Calculated properties

Task: estimate the r²SCAN result for vanadium at the Al position in GaAl3P4 in P-43m, cubic (chemically ordered alloy).
Answer: V–P nearest-neighbour bond length for charge +1 2.34 Å, V off-site displacement, q = +1 0.01 Å, V–P nearest-neighbour bond length for charge 0 2.39 Å, V off-site displacement, q = 0 0.01 Å, V–P nearest-neighbour bond length for charge -1 2.41 Å and V off-site displacement, q = -1 0.11 Å